DFT results

KCdBr2Cl (P21/m); r²SCAN+rVV10 shifted to the HSE06 gap; refractive index at 589 nm for light polarized at 21° to a 1.83; refractive index (589 nm, 30° from c) 1.84; refractive index n along [010] at λ = 589 nm 1.87